Q: What does DFT (r2SCAN) give for K$_6$OSI$_2$ in Fm$\bar{3}$m?
A: The electron effective mass is 0.36 electron masses.

Task: estimate the SCAN+rVV10 result for Ca$_2$HgO$_3$ in R$\bar{3}$m.
Answer: electron effective mass 0.77 electron masses

Task: estimate the DFT (r2SCAN) result for LiTiNO in Pmmn (remark: doubtful).
Answer: electron effective mass 0.92 electron masses

Task: estimate the N12 result for SnPb$_4$Se$_4$Te in R3m (remark: doubtful: the gap is so narrow that the bands may be inverted).
Answer: electron effective mass 0.12 electron masses

Q: What does DFT (LDA) give for Mg$_2$CdZnSe$_4$ in P$\bar{4}$m2?
A: The electron effective mass is 0.12 electron masses.

Q: What does rMS-RPBEl give for Mg$_2$CdZnO$_4$ in P$\bar{4}$m2?
A: The electron effective mass is 0.26 electron masses.

Q: What does mTASK give for InYTe2 in R3m?
A: The electron effective mass is 0.42 electron masses.

Task: estimate the optB88-vdW result for CaS$_3$ (calcium trisulfide) in P$\bar{4}$2$_1$m.
Answer: electron effective mass 0.57 electron masses

Q: What does DFT-PBEsol give for AgCd$_2$InSe$_2$S$_2$ in Fmm2?
A: The electron effective mass is 0.06 electron masses.

Q: What does DFT (LDA) give for Al4N3P in I-42m?
A: The electron effective mass is 0.27 electron masses.

Q: What does optB88-vdW give for BaGeS2 in Pm?
A: The electron effective mass is 0.94 electron masses.

Q: What does DFT-PBEsol give for MgAu$_2$Se$_4$ in I4$_1$/a (remark: doubtful: the gap is so narrow that the bands may be inverted)?
A: The electron effective mass is 0.53 electron masses.

Q: What does TASK give for InGaMgO$_4$ in Imma?
A: The electron effective mass is 0.33 electron masses.

Q: What does DFT (LDA) give for BeZn$_5$SSe$_5$ in Pm?
A: The electron effective mass is 0.12 electron masses.

Q: What does DFT (LDA) give for BaCaMg4Sb2Bi2 in Cm (remark: doubtful)?
A: The electron effective mass is 0.27 electron masses.

Task: estimate the DFT-PBEsol result for YAgSSe in R-3m.
Answer: electron effective mass 0.30 electron masses

Task: estimate the EV93 result for RbHSe (rubidium hydrogen selenide) in P2$_1$/m.
Answer: electron effective mass 0.42 electron masses

Task: estimate the DFT-PBEsol result for LaLuSi$_2$O$_7$ in C2.
Answer: electron effective mass 0.52 electron masses

Q: What does DFT-PBEsol give for Na$_2$HfZr$_3$N$_6$ in Cm (remark: doubtful)?
A: The electron effective mass is 0.68 electron masses.

Task: estimate the optPBE-vdW result for B$_5$PAs$_2$Sb$_2$ in Imm2.
Answer: electron effective mass 0.39 electron masses

Q: What does DFT (r2SCAN) give for InGa$_2$AlSb$_4$ in I$\bar{4}$2m?
A: The electron effective mass is 0.04 electron masses.

Q: What does r2SCAN+D4 give for Cs2Li4AsSb in Pmm2?
A: The electron effective mass is 0.27 electron masses.

Q: What does DFT (r2SCAN) give for Na$_2$KPS$_4$ in I$\bar{4}$2m?
A: The electron effective mass is 0.71 electron masses.

Q: What does rVV10 give for Lu$_2$BrClI$_4$ in Pm?
A: The electron effective mass is 0.84 electron masses.